We ran DFT (r2SCAN) on V$_{2}$Pt$_{3}$Zn [P4/mmm] ((110) in-plane biaxial strain of -0.8%) and found that its calculated band gap is 0.0 eV.

When Sc3Se2S2 [C2/m] is calculated with MACE-MPA-0 (machine-learned potential), the volume is 22 Å³/atom.

When GaAlNSb [P3m1] is calculated with PET-OMAD-S (machine-learned potential), the volume is 18 Å³/atom.

When C$_{12}$H$_{12}$O$_{4}$ [C2/m] (under 4.5 GPa pressure) is calculated with HISS+SOC (remark: doubtful), the mean electron effective mass is 4.39 m_e.

We ran DD-RSH-CAM on Cd$_{3}$STe$_{2}$ [Imm2] (ε$_{biax}$ = -3% in the (001) plane, all other strains zero) and found that its calculated smallest direct gap is 1.627 eV.

When Nb$_{8}$Rh [I4/mmm] is calculated with MACE-MPA-0 (machine-learned potential), the bulk modulus is 199 GPa.

When ordered CuIn$_{0.5}$Ga$_{0.5}$SeTe [C2] is calculated with B3LYP, the calculated smallest direct gap is 1.185 eV.

We ran DFT (r2SCAN) on Mn$_{2}$RuGa [P4/mmm] and found that its density of states within about 0.4 eV of the Fermi level is 0.480 states/eV per atom and its largest spin moment on one atom is 3.602 μB.

When AgCuIn [I4/mmm] is calculated with PET-MAD-S 1.6 (machine-learned potential) (remark: without LO-TO splitting), the highest zone-center phonon frequency is 174 cm-1.

We ran DFT (PBEsol) on Mg5TeSe4 [Immm] (-1% biaxial strain in the (100) plane) and found that its volume is 21 Å³/atom.

We ran hybrid DFT (HSE06) on PbC$_{2}$O$_{4}$ [C2/c] and found that its calculated band gap is 4.2 eV.

When MgAt$_{2}$ [P-3m1] is calculated with DFT (LDA), the calculated smallest direct gap is 2.172 eV.

When Xe [P6$_{3}$/mmc] (under 2 GPa pressure) is calculated with PBEsol+D3(BJ), the volume is 42 Å³/atom.

We ran DFT (r2SCAN) on Mg2AgAuSe4 [Cmmm] and found that its formation energy is -0.7 eV/atom.

We ran DFT (LDA) on CCl$_{3}$F$_{3}$Ge [C2/m] and found that its volume is 19 Å³/atom.

When BaLuP$_{2}$O$_{8}$ [P-3m1] ((0001) in-plane biaxial strain of -2%) is calculated with PET-OMAD-S (machine-learned potential), the volume is 15 Å³/atom.

When Hf$_{2}$VIn [P4/mmm] ((001) in-plane biaxial strain of +1%) is calculated with DFT (LDA), the density of states within about 0.2 eV of the Fermi level is 1.133 states/eV per atom and the mean Fermi velocity is 2.653 10⁵ m/s.

When CH$_{3}$Br [Cmc2$_{1}$] is calculated with PBEsol+D3(BJ), the formation energy is -0.3 eV/atom.

When Co$_{4}$Ga$_{3}$Sn [P4/mmm] (uniaxially strained by -1.5% along [100]) is calculated with PET-OMAD-S (machine-learned potential), the volume is 12 Å³/atom.

We ran r2SCAN+D3(BJ) on SiS$_{2}$ [I4/mcm] (in the unit cell of SiSe$_{2}$) and found that its hole mass (harmonic mean over directions) is 1.988 m_e.

We ran BEEF-vdW on In$_{3}$Ga$_{3}$PSb$_{5}$ [Pmm2] and found that its extinction coefficient at 193 nm is 2.258.

When YbAg$_{2}$ [Fd-3m] is calculated with DFT (PBEsol), the bulk modulus is 69 GPa.

When Hf$_{2}$In$_{2}$C [R-3m] ((0001) in-plane biaxial strain of +3%) is calculated with PET-OMat-S (machine-learned potential), the volume is 21 Å³/atom.

We ran mBEEF on ordered ZnSiP$_{0.5}$SbAs$_{0.5}$ [C2] ((001) in-plane biaxial strain of +1.5%) and found that its calculated smallest direct gap is 0.785 eV.

We ran DFT (PBEsol) on NbVCo$_{6}$ [P-6m2] and found that its volume is 11 Å³/atom.

When TlInB$_{2}$O$_{6}$ [R-3] ((11-20) in-plane biaxial strain of -2%) is calculated with DFT (LDA), the volume is 11 Å³/atom.

When BaLaMn$_{2}$S$_{5}$ [P4/mmm] (under 8 GPa pressure) is calculated with hybrid DFT (HSE06), the net magnetic moment is 1.0 μB/atom.

We ran evGW@r2SCAN on S [P3$_{2}$21] (ε$_{biax}$ = +4.5% in the (11-20) plane, all other strains zero) and found that its calculated band gap is 4.2 eV. Experimentally, unstrained S (Fddd) has a band gap of 2.6 eV (300 K).

We ran DFT (PBEsol) on MnGe$_{2}$O$_{5}$ [P-1] (remark: not the ground state) and found that its volume is 11 Å³/atom.

We ran mBEEF on Hf$_{2}$Cu$_{2}$PbSiAs$_{2}$ [P-4m2] (in the unit cell of Hf$_{2}$Cu$_{2}$GeSiAs$_{2}$) and found that its density of states within about 0.2 eV of the Fermi level is 0.111 states/eV per atom.

We ran DFT (r2SCAN) on CuSn2Sb3 [Cm] and found that its lattice constant a is 7.736 Å, its lattice constant b is 13.42 Å, its lattice constant c is 7.746 Å, its density is 5.837 g/cm³, its mean distance to the nearest neighbour is 2.670 Å and its β of the conventional cell is 109.5 °.

We ran r2SCAN+D3(BJ) on C$_{3}$H$_{3}$BrN$_{2}$S$_{3}$ [P2$_{1}$/m] and found that its volume is 16 Å³/atom.